First-principles data

an O vacancy with 2 N in place of 2 O beside it near the interface of amorphous HfO2 on amorphous In2O3, 0.0 Å into the amorphous HfO2 from interface 1; TASK (remark: one site in one model; one charge is only metastable; the defect moves or rebonds away from this site; includes a wider rearrangement of the stack; the same calculation in HSE06 missed its lab check); thermodynamic transition level ε(+2/+1) relative to the valence band maximum of amorphous In$_2$O$_3$ 2.15 eV